Computed values

W substituting for Ga, with H added, near the a-HfO2/a-InGaZnO4 interface, 2.8 Å deep in a-InGaZnO4, measured from interface 1 by HSE06 (remark: one site in one model; includes a wider rearrangement of the stack; an unsure charge correction; not checked against measurements) -> hydrogen binding energy with respect to interstitial H 5.8 Å into amorphous InGaZnO4 (positive = bound), Fermi level at the valence-band maximum of amorphous InGaZnO4 0.51 eV, Eb (positive if bound) vs. interstitial H 5.8 Å into amorphous InGaZnO4, EF at the conduction band minimum of amorphous InGaZnO4 0.51 eV